[DFT-PBEsol] NiPt2Fe3 (C2/m), at 3 GPa: average DOS within approximately ±0.2 eV of the Fermi level = 0.695 states/eV per atom, spin polarization near the Fermi level = -45.20 %, maximum site-projected spin moment = 2.798 μ_B
[DFT-HSE06] AlCuZr (Imma): aggregate compressional wave velocity V_P = 6.070 km s⁻¹, shear sound speed (polycrystalline) = 3.588 km s⁻¹, Debye temperature from elastic constants = 465.6 K